Cu2MgSiSe2S2 [Fmm2] (at 300 K) was studied in r2SCAN, where its lattice thermal conductivity equals 5.6 W/(m K), its isotopically pure lattice thermal conductivity equals 5.6 W/(m K), its lattice thermal conductivity in 100 nm grains equals 2.7 W/(m K), its lattice thermal diffusivity equals 3.0 mm²/s, its isochoric heat capacity equals 1.84 MJ/(m³ K) and its heat capacity weighted anharmonic linewidth percent of frequency equals 2.4.

monoclinic ordered SiSe1.5S0.5 [Cm, #8] was studied in r²SCAN+rVV10 (remark: without LO-TO splitting), where its highest zone-center phonon frequency equals 561 cm⁻¹.

Within r²SCAN + SOC, hole carriers in monoclinic Ba3P3N7 [P2/c, #13] is found to have a highest power factor over relaxation time (300 K) of 14 ×10¹⁰ W/(m K² s), a highest power factor over relaxation time (600 K) of 24 ×10¹⁰ W/(m K² s) and a highest power factor over relaxation time (900 K) of 27 ×10¹⁰ W/(m K² s).

Within r²SCAN+U, orthorhombic ZnFeGaO4 [Imma, #74] (temperature: 600 K) is found to have a median free path (heat carriers) of 70 nm, a median speed (heat carriers) of 3.6 km/s and a median lifetime (heat carriers) of 13 ps.

Within r²SCAN+U and HSE06, monoclinic La2AlCrO6 [C2/m, #12] is found to have a strongest infrared line of 397 cm-1, a strongest infrared line's intensity of 1256 km/mol, a total infrared intensity of 9648 km/mol and a highest polar longitudinal frequency of 736 cm-1.

Within HSE06 + SOC, hole carriers in trigonal MgZn2P2 [P-3m1, #164] is found to have a Seebeck coefficient at 600 K (doping 1e+18 per cm³) of 638 μV/K, a Seebeck coefficient at 600 K (doping 1e+19 per cm³) of 440 μV/K, a Seebeck coefficient at 600 K (doping 1e+20 per cm³) of 248 μV/K and a Seebeck coefficient at 600 K (doping 1e+21 per cm³) of 82 μV/K.

N-type carriers in orthorhombic ZnGaON [Pca21, #29] was studied in r²SCAN + SOC, where its Seebeck coefficient at 900 K (doping 1e+18 per cm³) equals -429 μV/K, its Seebeck coefficient at 900 K (doping 1e+19 per cm³) equals -238 μV/K and its Seebeck coefficient at 900 K (doping 1e+20 per cm³) equals -88 μV/K.

Within r2SCAN, Ba3Sr9Al4O16F4 [P422] (at 600 K) is found to have a lattice thermal conductivity of 1.3 W/(m K), an isotopically pure lattice thermal conductivity of 1.3 W/(m K), a lattice thermal conductivity in 100 nm grains of 1.2 W/(m K), a lattice thermal diffusivity of 0.47 mm²/s, an isochoric heat capacity of 2.67 MJ/(m³ K) and a heat capacity weighted anharmonic linewidth percent of frequency of 7.1.

tetragonal barium tungstate was studied in r2SCAN, where its thermal expansion at 300 K (a) equals 6.2 ppm/K, its thermal expansion at 300 K (b) equals 6.2 ppm/K and its thermal expansion at 300 K (c) equals 22.0 ppm/K. Experimentally, it has a linear thermal expansion coefficient of 4.43 10⁻⁶/K (scheelite, in the basal plane, 303 K, X-ray powder diffraction) and a linear thermal expansion coefficient of 18.35 10⁻⁶/K (scheelite, along c, 303 K, X-ray powder diffraction).

monoclinic Ca5(BO3)3F [Cm, #8] was studied in r2SCAN, where its electronic permittivity equals 2.79, its ionic permittivity equals 7.63, its refractive index equals 1.67, its birefringence equals 0.052, its reflectance below the gap equals 0.063 and its electronic polarisability equals 20.2 Å³ per formula unit. In the lab, it shows a size of the birefringence of 0.053 (single crystal, at 589 nm).

Within r²SCAN+U, monoclinic Mg4MnO5 [C2/m, #12] (temperature: 300 K) is found to have a frequency below which heat is carried in 100 nm grains (50%) of 174 cm-1 and a frequency below which heat is carried in 100 nm grains (90%) of 401 cm-1.

Within r²SCAN and r²SCAN+rVV10, tetragonal ordered MgSn0.5Si0.5As2 [I-4, #82] (remark: signs depend on the cell's orientation) is found to have a Pockels coefficient (r63) of 3.33 pm/V, a Pockels coefficient (r41) of 3.20 pm/V, a Pockels coefficient (r51) of 0.82 pm/V and a Pockels coefficient (r13) of 0.72 pm/V.